Calculated properties

α-alumina, nearest-neighbor Mg_Al–C_O pair, charge +1, atom: O with 1 C at 1.59 Å, 2 Al at 1.87 to 1.98 Å and 1 Mg at 2.04 Å, 1.6 Å from the defect by HSE06 ΔSCF on r2SCAN geometries (remark: such values missed their lab check) -> ΔE_B(O 1s) relative to the perfect crystal 1.51 eV
reaction Si₂H₆* → 2 SiH₃* on Si-terminated NbSi₂(101̄2) precovered with 6.5 Br per nm², slab cell with a surface area of 1.53 nm² by harmonic transition-state theory on r2SCAN+rVV10//rev-vdW-DF2 (remark: the same calculation in rev-vdW-DF2 missed its lab check on clean surfaces' barriers; the surface itself rearranges; the layer rearranges into a higher form than its reference, and a lower one may exist; only an estimate, as no saddle converged) -> log10 of the reverse rate constant in s⁻¹ at 300 °C, per site at unit coverages -4.1, log10 of the unblocked reaction probability per gas-surface encounter at 300 °C (no blocking by the layer) -17.6
α-cristobalite SiO2(101) with 4.9 single silanols per nm², etch step (*O)SiF3 + ClF3(g) → *OClF2 + SiF4(g) (ClF3 breaking the last Si-O back bond; once the site has reacted with 2 HF), 1.63 nm² cell by HSE06-D3(BJ)//r2SCAN+rVV10 (remark: r2SCAN+rVV10 missed its lab check on barriers; a higher saddle may lie on the way; a lower path may exist; the saddle covers only a later part of the step; the saddle covers only part of the step) -> E_a,rev (from adsorbed products) 0.80 eV
hexagonal gallium nitride, nearest-neighbor P_N–P_N pair, charge 0, Cs symmetry, local vibrational mode: the highest of 4, mainly a stretch of Ga-P, in a phonon gap by DFT (r2SCAN) -> angle between the c axis and the displacement of the defect P atom 63 °
amorphous indium-zinc oxide (5:1 In:Zn), O atom (bonded to 3 In and 1 Zn at 1.93 to 2.30 Å), defect-free, melt-quenched sample 4 by DFT (r2SCAN) (remark: such values missed their lab check; a learned potential made the glass) -> nuclear quadrupole coupling constant C_Q of ¹⁷O 3.84 MHz, electric-field-gradient (EFG) asymmetry η 0.69
the aqueous cleavage of the Si-O bond of Si(NH2)2(OH)-OSiH3 (a cluster model of silicon oxynitride) by HF with H3PO4, 3 further explicit waters, etchant at 1 mol/L, its parts already together, associative path by ωB97M-V/SMD//B3LYP-D4 (remark: this method missed its lab check) -> electronic energy of the pre-reaction complex with respect to the separated reactants -69.4 kJ/mol, electronic energy of INT1 (adduct) relative to the isolated reactants -129.0 kJ/mol, ΔE_elec of the H-transfer transition state TS2 vs. separated reactants -123.5 kJ/mol, electronic energy of the adduct intermediate IM2 with respect to the separated reactants -163.8 kJ/mol, electronic energy of the third transition state (formation of the Si–O bond) with respect to the isolated reactants -132.6 kJ/mol, E_el(INT3, adduct) − E_el(separated reactants) -170.8 kJ/mol
gallium phosphide [F4̄3m], vacant Ga site at the P-core 30° Shockley partial dislocation, Burgers vector 1/6⟨112⟩, line along ⟨110⟩, glide plane (111), core structure: glide set, with its core atoms paired along the line, one defect per 15.4 Å of line by DFT (r2SCAN) (remark: this method missed its lab check in Si; a neighbour fills the vacancy at the core or in the bulk) -> dislocation binding energy of the defect with charge 0, positive if attractive 1.53 eV
hydroxylated anatase TiO₂(001) with 4.7 terminal OH/nm², reaction O-TiI3* + H2O → O-TiI2(OH)* + HI (co-reactant's ligand exchange; following O-H* + TiI4 → O-TiI3* + HI; the grafted Ti is bonded to one O and one OH of the surface), in-plane supercell area 1.28 nm² by r2SCAN+rVV10 -> interatomic distance of the newly created Ti-O bond in the reaction product 1.76 Å, interatomic distance of the newly created H-O bond in the reaction product 0.97 Å
CH₂OH/Rh(111) precovered with hfac at a density of 1.3 nm⁻², 1.57 nm² cell, hfac: hexafluoroacetylacetonate by r2SCAN+rVV10//rev-vdW-DF2 (remark: the same calculation in rev-vdW-DF2 missed its lab check on clean surfaces; the slab's lower magnetic state isn't used; the clean surface's cell may differ in width) -> change in adsorption energy relative to the clean surface (positive = weaker binding) -0.35 eV
NiSi2 [Fm-3m], F trapped at a vacancy of Ni, F next to 2 Si, one Si atom moved from its own site to a site of Ni, including the vacancy's formation, F taken from HF with release of H2, removed Ni referred to the pure element by r2SCAN+rVV10 on rescaled r2SCAN geometries (remark: not checked against measurements) -> heat of solution without zero-point correction 4.10 eV, E_sol incl. r2SCAN ZPE 4.04 eV
Nb(CH₃)₃Cl₂ + OH → Nb(CH₂)(CH₃)₂Cl₂ + H₂O (abstraction, gas phase) by transition-state theory with Eckart tunneling on ωB97M-V//ωB97X-D3(BJ) (remark: not checked against measurements) -> log10 of the bimolecular rate constant in cm³/(molecule·s) at 100 °C (high-pressure limit) -12.3, log10 of the bimolecular rate constant in cm³/(molecule·s) at 200 °C (high-pressure limit) -12.2, log10 of the bimolecular rate constant in cm³/(molecule·s) at 300 °C (high-pressure limit) -12.2, log10 of the bimolecular rate constant in cm³/(molecule·s) at 400 °C (high-pressure limit) -12.1
monoclinic HfO2 [P21/c], Br on O's site, charge +2, spin 1/2, on the O site with 3 Hf at a mean 2.08 Å, about C1 symmetry, nucleus: Hf with 7 O at 2.04 to 2.30 Å, 2.12 Å from the atom with the most spin by PBEsol on HSE06 geometries (remark: this charge is never the stable one) -> integrated spin magnetization in the atom's Voronoi volume -0.005 electrons
the gas-phase protolysis MoO2F2 + (CH3)3CNH2 → MoO2((CH3)3CNH)F + HF by transition-state theory with Eckart tunneling on PW6B95-D3(BJ)//ωB97X-D3(BJ) (remark: the same calculation in ωB97M-V missed its lab check on rates) -> log10 of the bimolecular rate constant in cm³/(molecule·s) at 100 °C (high-pressure limit) -18.6, log10 of the bimolecular rate constant in cm³/(molecule·s) at 200 °C (high-pressure limit) -17.9, log10 of the bimolecular rate constant in cm³/(molecule·s) at 300 °C (high-pressure limit) -17.4, log10 of the bimolecular rate constant in cm³/(molecule·s) at 400 °C (high-pressure limit) -17.1
reaction Ti(N(CH3)2)2(NH2)Cl* + H* → Ti(N(CH3)2)2(NH2)* + HCl* on N/Ti-terminated TiN(100) by harmonic transition-state theory on r2SCAN+rVV10//rev-vdW-DF2 (remark: the same calculation in rev-vdW-DF2 missed its lab check on barriers; the saddle is only one stage's, and another may be higher; freeing the products takes more than this barrier; DFT didn't follow the whole path; a reactant or product has no intact minimum) -> log10(k_f/s⁻¹) at 200 °C, per site at unit coverages -13.2, log10(k_f/s⁻¹) at 300 °C, per site at unit coverages -8.4, log10(k_f/s⁻¹) at 400 °C, per site at unit coverages -5.0
bilayer of H-WSeTe (Se-W-Te from the bottom) on H-WSeTe (Te-W-Se from the bottom) sliding from AbA BcB to AbA CaC stacking, sites labeled bottom to top, uppercase for anions and lowercase for cations by DFT (LDA) (remark: not checked against measurements) -> lattice constant set equal to that of the freestanding monolayer 3.363 Å, change in the vacuum-to-vacuum electric potential difference, top minus bottom 184.3 mV, switchable 2D polarisation (half the magnitude of the change in vertical dipole per unit area) 0.816 pC/m, barrier height along the sliding path 22.44 meV per unit cell, barrier height per unit area along the sliding path 2.291 meV/Å^2, maximum interlayer shear stress 604 MPa
carbon [Fd3̄m], interstitial hydrogen atom at a pure-edge Lomer dislocation, Burgers vector 1/2⟨110⟩, line along ⟨110⟩, glide plane (001), core structure: 5/7 ring, one defect per 10.1 Å of line by DFT (r2SCAN) (remark: the crystal between the cell's cores is strongly sheared) -> shortest interatomic distance to H at the core in charge state 0 1.11 Å, Löwdin atomic charge of H at the dislocation core (defect charge state 0) 0.18 e, Hirshfeld moment on the H atom at the dislocation core (q = 0) 0.04 μB, distance of the lowest-energy site from the dislocation core centre, charge state 0 1.1 Å, ΔV/V (Voronoi) of its most favorable site in the clean core (q = 0) 13.6 %
cobalt monosilicide [P2₁3], bound I–vacancy pair, with the vacancy on the Co site, by RPBE on rescaled r2SCAN geometries (remark: not checked against measurements; the small cell strains the interstitial, raising its energy) -> log₁₀ c_v for 50% I trapping at 100 °C (c_v in vacancies per host atom) -43.8, log₁₀ c_v for 50% I trapping at 400 °C (c_v in vacancies per host atom) -24.1, log₁₀ c_v for 50% I trapping at 800 °C (c_v in vacancies per host atom) -15.0
ruthenium [P6₃/mmc], manganese as a solute on the (0001) face, A-type step (close-packed, square microfacet) on the unreconstructed stepped (011̄9) surface, terraces averaging 10.5 Å in width between alternating A- and B-type steps, substitutional Mn on a first-layer Ru site at the terrace center, 1 Mn per 8.1 Å of step length by DFT-PBEsol -> local magnetic moment on Mn 3.1 μB
Ge(100)-(2×1):Br with one Br per dimer atom, etch step (*Ge)2(*GeBr)GeBr + HF(g) → (*Ge)2(*GeBr)GeF + HBr(g) (HF replacing Br), A_cell = 1.28 nm² by transition-state theory on HSE06-D3(BJ)//r2SCAN+rVV10 (remark: r2SCAN+rVV10 missed its lab check on barriers) -> log₁₀ of the barrier-crossing rate (s⁻¹ per free site) from the gas phase at 25 °C and 1 Torr -14.7, log₁₀ of the barrier-crossing rate (s⁻¹ per free site) from the gas phase at 250 °C and 1 Torr -7.1, log₁₀ of the barrier-crossing rate (s⁻¹ per free site) from the gas phase at 600 °C and 1 Torr -2.9, log₁₀[k(25 °C)/s⁻¹] for reaction from the adsorbed complex -7.6
HfSi2 [Cmcm], free-standing 1.54 nm diameter [001] nanowire, 42 atoms per repeat, as Hf14Si28 by PBEsol on rescaled r2SCAN geometries (remark: not checked against measurements; partly reconstructed from the ideal cut) -> energy per atom relative to the bulk crystal at 0 K 0.534 eV per atom, effective surface energy γ_eff at 0 K (excess energy per nominal area) 2.06 J m⁻²
clean (001) facet of monoclinic WO₃, reaction H2 → H* + H* (dissociative adsorption), in-plane supercell area 1.08 nm² by r2SCAN+rVV10 (remark: not checked against measurements) -> adsorption energy of the reactant before it reacts (negative values mean binding) -0.19 eV, energy of reaction, from isolated reactants to product 0.80 eV
interstitially incorporated W in amorphous Zr₂Al₂O₇, net charge +5, mean of per-cell minimum-energy sites by DFT (r2SCAN) (remark: this method missed its lab check; a learned potential made the glass) -> nearest-neighbor distance of W 1.87 Å
subsurface F interstitial in TiSi(210) (Si/Ti termination), axes b < c < a, the most weakly bound atom of an adsorbed layer of 5.1 F atoms/nm² (5 per cell), with the others left on the surface, most stable site up to 2.15 Å deep by r2SCAN+rVV10 on rescaled rev-vdW-DF2 geometries (remark: the same calculation in rev-vdW-DF2 missed its lab check on pure metals) -> energy relative to adsorbed F 1.75 eV
ruthenium aluminide [Pm3̄m], substitutional Ti-Ti pair on Al sites, CsCl-type, 108-site supercell, r = 5.20 Å (lattice-site spacing 5.17 Å), sharing 1 host neighbour(s) by PBEsol on rescaled r2SCAN geometries (remark: not checked against measurements) -> binding energy (positive for attraction) -0.033 eV
beta-silicon nitride [P6₃/m], C_N, N(2c, C₃ axis) site, charge +1, C displaced off the lattice site, without free-carrier scattering, 1e20 cm⁻³ defects by HSE06 (partly with r2SCAN force constants) + T-matrix and Boltzmann transport (remark: the same calculation in r2SCAN missed its lab check on dopants that give free carriers; the defect's scattering is probably a little low; this method makes the pure crystal's conductivity far too high) -> mean defect scattering rate of 2 THz phonons 0.28 ns⁻¹, mean defect scattering rate of 3 THz phonons 2.9 ns⁻¹, mean defect scattering rate of 4 THz phonons 4.2 ns⁻¹, mean defect scattering rate of 6 THz phonons 48 ns⁻¹, mean defect scattering rate of 8 THz phonons 80 ns⁻¹, mean defect scattering rate of 12 THz phonons 96 ns⁻¹
gaseous Ti(CH2tBu)Cl3, name: trichloro(neopentyl)titanium by binary-encounter-Bethe (BEB) theory on Hartree-Fock orbitals with an ωB97M-V threshold (remark: not checked against measurements) -> total electron impact ionisation cross-section at 70 eV 24.4 Å², total electron impact ionisation cross-section at 100 eV 23.8 Å², total electron impact ionisation cross-section at 200 eV 18.9 Å², total electron impact ionisation cross-section at 500 eV 11.1 Å², total electron impact ionisation cross-section at 1000 eV 6.71 Å²
cubic yttrium oxide, nearest-neighbor F_O–F_O pair, charge +1, spin 1/2, about C1 symmetry, nucleus: O with 4 Y at 2.21 to 2.30 Å, 4.66 Å from the atom with the most spin by hybrid DFT (HSE06) (remark: this charge is never the stable one; the sign means little, as η is near 1) -> nuclear quadrupole coupling constant of ¹⁷O 1.05 MHz, EFG asymmetry (V_xx − V_yy)/V_zz 0.90
gaseous In(tBu)3, corresponding to the crystal of space group P21/c with a primitive cell of 4 formula units by rev-vdW-DF2 -> lowest harmonic vibrational frequency 9 1/cm
subsurface interstitial H under the Si-terminated TaSi2(10-12) surface, the most weakly bound atom of an adsorbed layer of 9.8 H atoms/nm² (10 per cell), with the others left on the surface, most stable site 2.15 to 4.3 Å deep by rev-vdW-DF2 (remark: this method missed its lab check on pure metals; reference state: metastable, as a structure with another adatom moved lies lower) -> energy relative to adsorbed H 0.82 eV
amorphous In-Ga-Zn-O (In:Ga:Zn = 5:1:6), O atom (bonded to 2 In and 1 Zn; 2.92 Å from the defect) at an O vacancy (charge +2; the missing O was bonded to 2 In and 1 Ga; nearest metals Ga at 1.8 Å, In at 2.4 Å, In at 2.6 Å, Zn at 3.2 Å and In at 3.5 Å) by DFT (r2SCAN) (remark: not checked against measurements; a learned potential made the glass; without the cell's charged background, about 0.2 eV higher per unit of positive charge; with the core hole its sign may differ) -> initial-state O 1s core-level shift (CLS) from the mean O binding energy in the defect-free film 0.05 eV, ΔE_B(O 1s, initial state) with respect to the same site in the defect-free cell 0.26 eV
aqueous Ga–P oxidation reaction between H₂O₂ and the Ga(OH)₂(H₂O)–PH₂ molecular cluster model of GaP, 1 extra explicit H2O, etchant concentration 1 mol/L, multi-step oxidative route by ωB97M-V/SMD//B3LYP-D4 (remark: this method missed its lab check; the change with temperature is unreliable; B3LYP-D4 and ωB97M-V disagree, so the saddle may be misplaced; probably too high, as this functional overestimates saddles with a long O-O bond; the metal has fewer neighbors than in many solids, so may react far more easily than its film; the metal may hold too few waters; ωB97M-V's barriers on metals are below measured ones) -> largest free energy barrier at 80 °C measured from the reactants or any preceding minimum 111.7 kJ/mol, log10 of the pseudo-first-order Eyring rate constant per bond in s⁻¹ at 80 °C and 1 mol/L etchant -3.7
a bilayer of α-In2Se3-type Ga2Te3 (fourfold side up) on α-In2Se3-type Ga2Te3 (fourfold side down) in AbBcA AbCcA stacking, sites lettered from the bottom, anions in capitals by HSE06-D3(BJ) on r2SCAN+rVV10 geometries (remark: not checked against measurements; a layer's own planes slip at some shifts, so it may keep its form only by symmetry; rough at this method's coarser settings; sensitive to the layer spacing, which this method didn't relax) -> energy relative to the AbBcA BcAaB stacking 203.57 meV per unit cell